Computed values

Q: What does DFT-HSE06 give for Cr3Au7 (C2/m) (remark: not the ground state; doubtful: it includes the strain energy of another functional's geometry)?
A: The formation energy is -0.10 eV per atom.

Q: What does DFT-r2SCAN give for Ga₅NiLa (P4/mmm)?
A: The formation energy is -0.44 eV per atom.

Q: What does OFR2 give for Rb₂TeCl₄Br₂ (I4/mmm)?
A: The formation energy is -1.36 eV per atom.

Q: What does SCAN+rVV10 give for HfTiScN (P3̄m1)?
A: The formation energy is -1.05 eV per atom.